Simulation summary

r2SCAN meta-GGA gives MnFe5Al4 (space group Pmm2) (remark: elastically unstable) a crystal density of 5.73 g/cm3.
r2SCAN+rVV10 gives Sr2SiSe4 (space group Pnma) an electron occupation of the 3p subshell per silicon atom of 2.3, an electron occupation of the 4p subshell per selenium atom of 5.0 and a normalized first moment of the occupied Se 4p projected density of states about the VBM of -1.49 eV.
r2SCAN meta-GGA gives ordered Hf0.75Ti0.25Pt (space group Pm) a nearest-neighbour bond length d(Hf–Pt) of 2.69 Å and a nearest-neighbour bond length d(Ti–Pt) of 2.69 Å.
r2SCAN meta-GGA gives Zr2Fe3Co (space group R-3m) a resistivity–mean free path product along the worst axis of 12.8 ×10⁻¹⁶ Ω m² and a spin polarisation of the current of 17 %.
r2SCAN meta-GGA gives VNiGa2 (space group P4/mmm) an electronic density of states at the Fermi level N(EF) of 0.33 per eV per atom.
r2SCAN meta-GGA gives MgNi6Zn5 (space group Immm) a reflectivity (450 nm) of 44 %, a reflectivity (550 nm) of 56 %, a reflectivity (633 nm) of 62 % and a reflectivity (650 nm) of 63 %.
r2SCAN meta-GGA gives Fe4Ir5Ga (space group P4/mmm) a compression modulus of 256 GPa.
HSE06 hybrid DFT predicts that NiTi4(PO4)6 (space group R-3) has a maximum magnitude of the atomic-sphere moment μ(Ni) of 1.77 Bohr magnetons.
r2SCAN meta-GGA gives TaNi7P2 (space group I4/mmm) an interband contribution to ε2 at 0.5 eV of 52, an interband contribution to ε2 at 0.75 eV of 28, an interband contribution to ε2 at 1 eV of 29, an interband contribution to ε2 at 1.25 eV of 30, an interband contribution to ε2 at 1.5 eV of 43 and an interband contribution to ε2 at 2 eV of 23.
r2SCAN meta-GGA predicts that NiCu (space group Pnma) has an electron occupation of the 3d subshell per nickel atom of 8.9, an EF-referenced center of mass of the occupied Ni 3d partial DOS of -1.88 eV, an electron occupation of the 3d subshell per copper atom of 9.8 and an EF-referenced center of mass of the occupied Cu 3d partial DOS of -3.04 eV.
r2SCAN meta-GGA predicts that K3NdV2O8 (space group P21/m) (remark: 4f levels left out) has a dE_g/dP of 1.9 meV/GPa, a calculated band-gap deformation potential dE_g/d ln V of -0.09 eV, a calculated direct-gap volume deformation potential aV of 0.13 eV and a B of 47.7 GPa.
r2SCAN+rVV10 predicts that Rb3NpPu2S6 (space group C2/m) has a m(Np) of 3.62 Bohr magnetons and a m(Pu) of 4.77 Bohr magnetons.
r2SCAN+rVV10 gives VAt2 (space group P-3m1) a maximum sphere-projected spin moment of 2.72 Bohr magnetons.
r2SCAN + spin-orbit coupling gives Cs2IF7 (space group C2/c) a spin splitting ΔEVB of 0.00 meV, a VB spin-splitting coefficient α of 0.00 eV Å, a conduction-band spin splitting of 0.00 meV and a SOC-induced spin-splitting parameter α (conduction band) of 0.00 eV Å.
r2SCAN meta-GGA gives Fe2C2N3H3F5 (space group C2/c) an average QTAIM atomic volume of Fe of 8.2 Å3, an average QTAIM atomic volume of C of 8.4 Å3, an average QTAIM atomic volume of N of 13.8 Å3, an average QTAIM atomic volume of H of 4.1 Å3 and an average QTAIM atomic volume of F of 14.5 Å3.
r2SCAN+rVV10 shifted to the HSE06 gap gives Rb2TmYTe4 (space group P2/m) a refractive index n (λ → ∞) of 2.46, an ion-clamped dielectric constant of 6.05, a refractive index at 589 nm of 2.73, a zero-frequency electronic birefringence Δn(0) of 0.141, an optical birefringence at 589 nm of 0.252 and a direct absorption edge (α = 1 μm⁻¹) of 2.94 eV.